{"formula": "non-crystalline SiO2 with 4.1 surface OH groups per square nanometer", "case": "tricarbonyl(trimethylenemethane)ruthenium adsorbed on a full inhibitor layer of butyltrihydroxysilane (bound by Si(nBu)(OH)3 + H* → SiC4H11O2* + H2O; 2.8 per nm²), 1.45 nm² supercell", "xc": "transition-state theory on rev-vdW-DF2//r2SCAN+rVV10", "remark": "not checked against measurements; one patch of a glass that a learned potential made; the slab has a lower form; with estimated vibrations", "Arrhenius activation energy of molecular desorption (250 °C) [eV]": 0.47, "log10 of the rate constant of molecular desorption in s⁻¹ (150 °C)": 11.9, "log10 of the rate constant of molecular desorption in s⁻¹ (250 °C)": 13.0}
{"formula": "amorphous InGaZnO4 of low density (4.75 g/cm³)", "case": "H atom (neighbours Ga at 1.63 Å (which has 3 O), In at 2.15 Å (4 O); nearest O at 2.79 and 2.80 Å) at an O vacancy holding one H (charge +1; as H on metal; the missing O was bonded to 2 In and 1 Ga; nearest metals Ga at 1.8 Å, In at 2.3 Å, In at 2.7 Å, Zn at 3.2 Å and In at 3.5 Å)", "xc": "HSE06 on r2SCAN geometries", "remark": "such values missed their lab check, which had only other elements; a learned potential made the glass", "quadrupole coupling C_Q of ²H [MHz]": 0.067, "field-gradient asymmetry η": 0.24}